Simulation summary

## Zn2MgTe3 (space group Cc), Zn self-interstitial (Zn_i)
r2SCAN+rVV10 with HSE06 band edges results
remark: further charges may be stable
zero phonon line (electron capture at charge +2): 1.31 eV
relaxation energy (electron capture at charge +2): 0.38 eV
emission peak if radiative (electron capture at charge +2): 0.93 eV
emission width at 300 K (electron capture at charge +2): 0.33 eV